Simulation summary

r2SCAN+rVV10 run on clean Ge(001)-2×1, reaction H2Se(g) → SeH* + H* (dissociative adsorption) at the two atoms of one dimer (bare Ge and bare Ge), 2.56 nm² cell finished: transition-state interatomic distance of the Se–Ge bond made in the reaction = 2.58 Å, transition-state interatomic distance of the H–Ge bond made in the reaction = 2.02 Å, d(Se–H) at the TS (bond cleaved) = 1.66 Å, lower-bound estimate of the transition structure's imaginary frequency = 344 cm^-1